First-principles data

[vdW-DF-cx] CdSnO2 (P21/m), at 3 GPa: mean atomic volume = 16.3 Å3/atom
[MACE-MPA-0 (machine-learned potential)] Al2 La3 O9 Ti1 (No. 123): mean atomic volume = 11.5 Å3/atom